Computed values

compound  system  functional  remark  result
SrTiO3/CaTiO3 superlattice (perovskite structure, (110) orientation)  P42mc phase, stress-free 1/1 cation-layer sequence, a ≤ b along the pseudocubic axes  PBEsol  not checked against measurements; omits the quantum motion that keeps real SrTiO3 non-polar  mean Ti polar displacement ⟨u_a⟩ 0.000 angstrom; average polar displacement of Ti along b 0.000 angstrom; average polar displacement of Ti along c 0.152 angstrom
gas-phase ion-pair formation e⁻ + AlMe(OEt) → AlMe⁺ + OEt⁻ + e⁻  -  ωB97M-V//ωB97X-D3(BJ)  not checked against measurements  0 K thermochemical limit for the reaction 9.35 eV